DFT results

1. the product complex of the gas-phase ligand exchange Cu(acac)2 + SiH2I2 → Cu(acac)I + SiH2IOC(CH3)(CHC(CH3)(O)), doublet; acac: acetylacetonate: ωB97X-D3(BJ) ΔS(298 K, 1 bar) relative to separated reactants -176.2 J/(mol K), Cu–I distance for the extra bond between the two reactants 2.60 angstrom, MBO of the extra Cu–I bond between the two reactants 0.63, Hirshfeld charge of the first reactant fragment 0.32 e, net spin population (α − β) on the first reactant moiety 0.77
2. reactant complex of the gas-phase protolysis Cu(hfac)(vtms) + N2H4 → Cu(NH2NH)(vtms) + Hhfac, singlet; Hhfac: hexafluoroacetylacetone (enol), hfac: hexafluoroacetylacetonate, vtms: vinyltrimethylsilane, SiC5H12: ωB97X-D3(BJ) ΔS(298 K, 1 bar) relative to separated reactants -168.6 J/(mol K), Hirshfeld charge of the first reactant fragment -0.14 e